Within r2SCAN+D3(BJ), a trigonal F6 Rb2 Rh1(112̄0) slab (P3̄m1) (8.8 Å thick) is found to have a magnetic moment of 0.11 μB/atom. A (110)-cut slab of Nb1 Pd2 Zr3 (around 10 Å thick, {110} surface in the parent cubic setting, substitutional Pt on the outermost Pd sites) was studied in r2SCAN meta-GGA, where its work function equals 3.91 eV.